| formula | symmetry | case | theory | result |
|---|---|---|---|---|
| Cs2Rh2NiS4 | Fmmm | (110) surface, 5.1 Å film | HSE06 hybrid DFT | net spin moment 0.22 μB/atom |
| Hf₄PtSe₆Te₄ | P3m1, No. 156 | Va_Se× center (site 2 of 6), periodic cell with 45 atoms | rVV10 | density of states within about 0.4 eV of the Fermi energy 0.328 states/eV per atom |
| Ca4In2O | I41/amd | (001) surface, 6.8 Å film | r2SCAN meta-GGA | specific surface energy 0.73 J/m^2 |
| TiMnIrZn | F-43m | - | r2SCAN+rVV10 | formation energy -0.53 eV atom⁻¹ |